Computed values

Pd₃BeAl₂ (Cmmm) was studied in PBEsol, where its E_form equals -0.8 eV per atom.
EuZnIn₁₂Se₇S₇ (R3) was studied in r2SCAN+rVV10, where its E_form equals -0.7 eV per atom.
CdPdF₆ (R-3) was studied in r2SCAN+rVV10, where its E_form equals -1.9 eV per atom.
AgCuSc2O4 (R-3m) was studied in r2SCAN+rVV10, where its E_form equals -2.6 eV per atom.
Within r2SCAN+rVV10, tetragonal BiOI (P4/nmm) is found to have an E_form of -1.1 eV per atom.
Within r2SCAN+rVV10, K2InAlSe4 (I-42m) is found to have an E_form of -1.2 eV per atom.
IrSbI (P-3m1) was studied in r2SCAN+rVV10, where its E_form equals -0.2 eV per atom.
Within r2SCAN, Mg₃Zn₇Te₂O₁₆ (C222₁) is found to have an E_form of -1.8 eV per atom.
Within r2SCAN, ordered Hf₀.₂₅Ti₀.₇₅N (I4/mmm) is found to have an E_form of -1.9 eV per atom.
Mg23RuMo8O48 (R3) was studied in HSE06, where its E_form equals -2.4 eV per atom.
RbGeCl₃ (P2₁/m) was studied in r2SCAN+rVV10, where its E_form equals -1.6 eV per atom.
Within r2SCAN+U, Ni2TiO4 (Fd-3m) is found to have an E_form of -2.1 eV per atom.
ordered In₀.₅Al₀.₅P (Pna2₁) was studied in r2SCAN, where its E_form equals -0.6 eV per atom.
SrBe₄O₅ (Pnna) was studied in r2SCAN, where its E_form equals -2.9 eV per atom.
Within r2SCAN+rVV10, Ca4Sn3Te7 (I4/mmm) is found to have an E_form of -1.2 eV per atom.
Within r2SCAN, W5Ge2 (I4/mmm) is found to have an E_form of 0.1 eV per atom.
Within HSE06, KAgSc₂V₄O₁₄ (Pc) is found to have an E_form of -2.6 eV per atom.
Within r2SCAN, Mg₃ScHf₈Ti₄N₁₆ (I4/mmm) is found to have an E_form of -1.8 eV per atom.
PbCeSi₂O₈ (I-4m2) was studied in r2SCAN, where its E_form equals -2.6 eV per atom.
Within r2SCAN, CoNiSi4 (P4/mmm) is found to have an E_form of -0.4 eV per atom.
Within r2SCAN, Ca₂DyTaO₆ (P2₁/c) is found to have an E_form of -3.5 eV per atom.
RhSb (Pnma) was studied in r2SCAN, where its E_form equals -0.5 eV per atom.
FeTaO₄ (Pmma) was studied in r2SCAN+U, where its E_form equals -2.5 eV per atom.
Within r2SCAN, NaBe₆Sc₄Si₁₂O₃₆ (P6/m) is found to have an E_form of -3.1 eV per atom.